crystal  symmetry  system  functional  result
ScIr4In4  R-3m  (0001) surface  RPBE  adsorption energy of H by RPBE -0.45 eV; adsorption energy of CH3 by RPBE 1.06 eV; adsorption energy of H less that of CH3 by RPBE -1.51 eV
Ga4NiPa2Te2  I4/mmm, No. 139  (001) face  RPBE  adsorption energy of H by RPBE 0.18 eV; adsorption energy of CO by RPBE -0.33 eV; adsorption energy of H less that of CO by RPBE 0.51 eV
PtPb  P63/mmc  (10-10) surface  RPBE  adsorption energy of H by RPBE -0.43 eV
Ni2SmSi2  I4/mmm, No. 139  (103) face  RPBE  adsorption energy of H by RPBE -0.31 eV; adsorption energy of N by RPBE -0.63 eV; adsorption energy of H less that of N by RPBE 0.32 eV